Computed values

When the (011̄2) AlHg₂CsTe₄ surface (P3₁21) is calculated with r²SCAN, the surface formation energy is 0.19 J/m².
When In4S3 (Pnnm) is calculated with HSE, the calculated direct band gap is 1.05 eV.